Computed values

Calculations on one NO molecule on freestanding O-doped porous monolayer h-BN (one N and the three adjacent atoms removed, O substituting for the 6 rim atoms) with rev-vdW-DF2 on r2SCAN+rVV10 geometries (remark: r2SCAN+rVV10 missed its lab check on the few such cases measured; a lower site may be missing; partly strain, at r2SCAN+rVV10's lattice constant) yield a barrier to pass through the sheet from its deepest physisorption well of 0.76 eV.

Calculations on one H2S molecule on freestanding N-doped porous graphene (pore of one missing six-atom ring, 6 substitutional N atoms at the rim) with RPBE-D3(0) on r2SCAN+rVV10 geometries (remark: r2SCAN+rVV10 missed its lab check on the few such cases measured; assumes that the spin changes freely; the molecule can also react with the sheet; partly strain, at r2SCAN+rVV10's lattice constant) yield a barrier to pass through the sheet from its deepest physisorption well of 1.37 eV.